First-principles data

| compound | symmetry | method | bulk elastic modulus [GPa] |
|---|---|---|---|
| rhombohedral Ti3Mo4 | R-3m | r2SCAN meta-GGA | 182 |
| CaSnSe2 | R-3m | r²SCAN+rVV10 | 54 |